Calculations on a Zn atom (bonded to 4 O; 3.81 Å from the defect) at an O vacancy holding two H (charge +2; as one H on metal and a hydroxyl; the missing O was bonded to 4 In; nearest metals In at 2.3 Å, In at 2.3 Å, In at 2.3 Å, In at 2.6 Å and Ga at 3.6 Å) in reduced-density amorphous InGaZnO₄ (ρ = 5.53 g cm⁻³) with r2SCAN (remark: not checked against measurements; a learned potential made the glass; without the cell's charged background, about 0.2 eV higher per unit of positive charge; with the core hole its sign may differ) yield an initial-state Zn 1s binding-energy shift (relative to its element's mean in the defect-free film) of 0.63 eV and an initial-state Zn 1s binding-energy shift (relative to the same atom without the defect) of 0.03 eV.